HSE06 (relaxed in HSE06) gives an interstitial O$_{2}$ molecule in amorphous In-Ga-Zn oxide (In:Ga:Zn = 1:3:2) (void-adjacent site where it sits as triplet O$_{2}$ in charge state 0, neither O bonded to a metal) (remark: a learned potential made the glass; not checked against measurements, and a related check on crystals missed; one site in one model) a (0/-2) CTL below the CBM of 0.83 eV, a (0/-1) CTL below the CBM of 1.25 eV and a (-1/-2) CTL below the CBM of 0.41 eV.